At the r2SCAN0 level, 2H-ScCuO2 shows a calculated largest gap near E_F of 4.597 eV and a calculated energy gap between occupied and unoccupied states of 4.597 eV. As measured, ScCuO2 (phase not stated) has an optical gap of 3.3 eV.

At the hybrid DFT (HSE06) level, HfSeH2 (R3m) shows a calculated largest gap near E_F of 1.142 eV and a calculated energy gap between occupied and unoccupied states of 1.142 eV.